Formula, Symmetry, Theory, Theoretical E_g^dir − E_g (optimally tuned hybrid) [eV]
Na4Ge2Te5, P-1, "an optimally tuned hybrid (PBE-based, with a spin-orbit correction)", 0.06
CuZn2GaS4, "I-42m, No. 121", "an optimally tuned hybrid (PBE-based, with a spin-orbit correction)", 0.00
barium yttrium oxide (BaY2O4), "Pnma, No. 62", "an optimally tuned hybrid (PBE-based, with a spin-orbit correction)", 0.00